{"compound": "BaAu4Bi4", "space_group": "I4/m", "method": "PET-OMat-S (machine-learned potential)", "E_form [eV/atom]": -0.24}
{"compound": "RbMnTe2", "space_group": "I-4m2", "method": "SCAN+rVV10", "E_form [eV/atom]": -0.68}
{"compound": "potassium silver oxide (K7AgO4)", "space_group": "Imm2, #44", "method": "r2SCAN+rVV10", "remark": "doubtful: it includes the strain energy of another functional's geometry", "E_form [eV/atom]": -1.03}
{"compound": "Ce-Fe-Al compound CeFe2Al3", "space_group": "P6/mmm, #191", "method": "PET-OMat-S (machine-learned potential)", "E_form [eV/atom]": -0.31}
{"compound": "vanadium tungsten molybdenum selenide (VWMoSe6)", "space_group": "P3m1, #156", "method": "r2SCAN", "remark": "doubtful: it includes the strain energy of another functional's geometry", "E_form [eV/atom]": -0.73}
{"compound": "ordered PbSe0.8Te0.2", "space_group": "R3m, #160", "method": "r2SCAN", "E_form [eV/atom]": -0.51}
{"compound": "Na2SiSe3", "space_group": "Cmc2_1, #36", "method": "HSE06", "E_form [eV/atom]": -0.94}
{"compound": "ordered Ir3In0.5Al0.5", "space_group": "P4/mmm, #123", "method": "MACE-MPA-0 (machine-learned potential)", "E_form [eV/atom]": -0.12}
{"compound": "Sr-Cd-Al compound SrCd3Al2", "space_group": "P6/mmm, #191", "method": "SevenNet-0 (machine-learned potential)", "E_form [eV/atom]": -0.16}
{"compound": "cobalt indium tin antimonide (Co4In3Sn2Sb)", "space_group": "P3m1, #156", "method": "PBEsol", "E_form [eV/atom]": 0.03}
{"compound": "NiAs-type TiTe", "method": "LDA", "E_form [eV/atom]": -0.73}
{"compound": "CoPt2", "space_group": "I4/mmm", "method": "PBEsol", "E_form [eV/atom]": -0.09}
{"compound": "U-Cr compound UCr2", "space_group": "Fd-3m, #227", "method": "r2SCAN", "E_form [eV/atom]": 0.46}
{"compound": "Ga2AlIn3N3Sb3", "space_group": "P31m, #157", "method": "LDA", "remark": "doubtful: it includes the strain energy of another functional's geometry", "E_form [eV/atom]": -0.09}
{"compound": "C3Se8", "space_group": "P-1, #2", "method": "GAM", "remark": "doubtful: it includes the strain energy of another functional's geometry", "E_form [eV/atom]": 0.35}
{"compound": "calcium magnesium oxide (Ca2MgO3)", "space_group": "Immm, #71", "method": "r2SCAN+D3(BJ)", "E_form [eV/atom]": -3.12}
{"compound": "Sc-Pd-In compound Sc3Pd2In4", "space_group": "P-6, #174", "method": "PET-OMAD-S (machine-learned potential)", "E_form [eV/atom]": -0.68}
{"compound": "SnHgCu2SeTe3", "space_group": "Cm, #8", "method": "N12", "E_form [eV/atom]": -0.16}
{"compound": "Ca-La-Al compound CaLaAl4", "space_group": "F-43m, #216", "method": "r2SCAN", "E_form [eV/atom]": -0.44}
{"compound": "Ni-Sn-Bi compound Ni2SnBi", "space_group": "P3m1, #156", "method": "optB88-vdW", "remark": "doubtful: it includes the strain energy of another functional's geometry", "E_form [eV/atom]": 0.02}
{"compound": "Zr2TiS2Se4", "space_group": "P3m1", "method": "mBEEF", "remark": "doubtful: it includes the strain energy of another functional's geometry", "E_form [eV/atom]": -1.42}
{"compound": "ordered ZrTe1.25S0.75", "space_group": "Cm, #8", "method": "LDA", "remark": "doubtful: it includes the strain energy of another functional's geometry", "E_form [eV/atom]": -1.15}
{"compound": "Hf-Ni-Bi compound Hf6NiBi2", "space_group": "P-62m, #189", "method": "PBEsol", "E_form [eV/atom]": -0.31}
{"compound": "cerium palladium silicide (CePdSi)", "space_group": "P6_3/mmc, #194", "method": "LDA", "remark": "doubtful: it includes the strain energy of another functional's geometry", "E_form [eV/atom]": -0.83}
{"compound": "GaAlN2", "space_group": "P-3m1", "method": "MACE-MPA-0+D3(BJ) (machine-learned potential)", "E_form [eV/atom]": -0.90}
{"compound": "TiNb4", "space_group": "C2/m", "method": "PET-OMAD-S (machine-learned potential)", "E_form [eV/atom]": 0.02}
{"compound": "ordered TiTa0.5Nb0.5CuAl5", "space_group": "I4/mmm, #139", "method": "GAM", "E_form [eV/atom]": -0.25}
{"compound": "Ge2SnS3", "space_group": "P-3m1, #164", "method": "LDA", "E_form [eV/atom]": -0.48}
{"compound": "Cs2BaO2", "space_group": "P-1", "method": "r2SCAN", "E_form [eV/atom]": -1.74}
{"compound": "sodium lithium rhodium sulfide (NaLi2Rh3S6)", "space_group": "R-3, #148", "method": "MACE-MPA-0+D3(BJ) (machine-learned potential)", "E_form [eV/atom]": -0.90}
{"compound": "gold aluminum titanium oxide (AuAlTi2O6)", "space_group": "P4/mmm, #123", "method": "MACE-MPA-0 (machine-learned potential)", "E_form [eV/atom]": -1.95}
{"compound": "SnPb7S6Se2", "space_group": "C2/m, #12", "method": "SOGGA", "remark": "doubtful: it includes the strain energy of another functional's geometry", "E_form [eV/atom]": -0.50}